1. ordered In0.2Sc0.2Al0.6N (space group R3m): MN15-L harmonic average of the effective mass of holes over crystal directions 0.714 m_0
2. Cu5In (space group P-62m): r2SCAN (remark: without LO-TO splitting) highest optical phonon frequency at Γ 227 cm⁻¹
3. ordered GaP0.6As0.4 (space group Cm), at 1 GPa: DD-r2SCANH+SOC theoretical lowest direct bandgap 2.287 eV; vs experiment: GaP0.6As0.4 (alloy, F-43m): smallest direct gap = 2.16 eV (polycrystal, 1e+17 carriers per cm³, 300 K, electroreflectance)
4. Ca2O5I (space group C2): r2SCAN DOS near E_F (about ±0.2 eV) 0.364 states/eV per atom
5. MgTiCuIn (space group P4mm): AM05 volume 17.3 Å3/atom
6. ordered K0.8Li0.2I (space group R-3m): MACE-MPA-0 (machine-learned potential) bulk modulus B 13 GPa
7. SrCaO2 (space group I41/amd): SG4 low-frequency dielectric constant 23.7
8. ordered Zn0.25Cd0.75Te (space group R3m): LDA theoretical lowest direct bandgap 0.446 eV
9. HgPbSe2 (space group Pmc2_1): PET-OMat-S (machine-learned potential) minimum optical phonon frequency ω_min at the Γ point (imaginary modes negative) 14.10 cm⁻¹
10. GaAl2Sb3 (space group P3m1), at 6 GPa: r2SCAN (remark: without LO-TO splitting) highest optical phonon frequency at Γ 363 cm⁻¹
11. Hf3Se2 (space group I4/mmm), +0.5% uniaxial strain along [110]: HSE06+D3(BJ) minimum optical phonon frequency ω_min at the Γ point (imaginary modes negative) 82.11 cm⁻¹
12. ordered In0.25Ga0.75As0.25Sb0.75 (space group P3m1): LDA (remark: doubtful: it includes the strain energy of another functional's geometry) formation energy per atom -0.11 eV/atom
13. SrNiAgZn2 (space group Cmcm): LDA DOS near E_F (about ±0.2 eV) 0.491 states/eV per atom
14. NbWMoFe (space group Imm2): r2SCAN theoretical electronic band gap 0.00 eV
15. Pt2CuAl (space group Fm-3m): EAM (force field) volume 13.7 Å3/atom
16. AlCoIrNi (space group Pmmm): HISS (remark: doubtful: it relaxed to a cell whose proportions differ from the given one's by over 8%) minimum optical phonon frequency ω_min at the Γ point (imaginary modes negative) 151.3 cm⁻¹
17. Bi2O2Se (space group I4/mmm), +1.5% shear strain between [001] and [110]: PBEsol theoretical lowest direct bandgap 1.439 eV
18. TiWS2Te2 (space group P-6m2), -1% uniaxial strain along [11-20]: r2SCAN+rVV10 avg. transverse strain ε_T 0.235 %
19. PtS2 (space group P63mc), +0.8% biaxial strain in the (0001) plane: LDA (VWN) theoretical lowest direct bandgap 0.923 eV
20. Pd6AgAu3Sb2 (space group Cm): WC DOS near E_F (about ±0.4 eV) 0.431 states/eV per atom
21. YSc2InN4 (space group I-4m2): PBEsol harmonic average of the effective mass of holes over crystal directions 0.392 m_0, G_VRH 125.9 GPa, E_VRH 309.0 GPa, single-crystal elastic constant C11 338.5 GPa, single-crystal elastic constant C12 109.9 GPa
22. BaLaZr2O6 (space group P4/mmm): PBEsol DOS near E_F (about ±0.2 eV) 0.372 states/eV per atom, G_VRH 53.38 GPa, E_VRH 144.7 GPa, single-crystal elastic constant C11 319.5 GPa, single-crystal elastic constant C12 94.67 GPa, single-crystal elastic constant C13 86.12 GPa
23. YGaOSe2 (space group P4/nmm): MACE-MPA-0 (machine-learned potential) volume 19.8 Å3/atom
24. TaNiCu2 (space group P4/mmm), on the lattice of TaNiAl2: HISS DOS near E_F (about ±0.2 eV) 0.579 states/eV per atom, average Fermi velocity 4.571 10⁵ m/s